Ru2B3 (space group P63/mmc, no. 194)
functional: RPBE + Boltzmann transport
remark: the same calculation in r2SCAN missed its lab check
ρph along the a axis at 373 K: 6.35 μΩ cm
phonon-limited electrical resistivity along c at 373 K: 12.7 μΩ cm
direction-averaged phonon-limited resistivity at 373 K: 7.62 μΩ cm

TiAl3-type HfGa3
functional: RPBE + Boltzmann transport
remark: the same calculation in r2SCAN missed its lab check
ρph along the a axis at 373 K: 15.8 μΩ cm
phonon-limited electrical resistivity along c at 373 K: 17.8 μΩ cm
direction-averaged phonon-limited resistivity at 373 K: 16.4 μΩ cm

YCu2Si2 (space group I4/mmm, no. 139)
functional: RPBE + Boltzmann transport
remark: the same calculation in r2SCAN missed its lab check
ρph along the a axis at 373 K: 14.0 μΩ cm
phonon-limited electrical resistivity along c at 373 K: 13.9 μΩ cm
direction-averaged phonon-limited resistivity at 373 K: 13.9 μΩ cm

YCo2B2 (space group I4/mmm, no. 139)
functional: PBEsol + Boltzmann transport
remark: the same calculation in r2SCAN missed its lab check
ρph along the a axis at 373 K: 19.0 μΩ cm
phonon-limited electrical resistivity along c at 373 K: 10.9 μΩ cm
direction-averaged phonon-limited resistivity at 373 K: 15.2 μΩ cm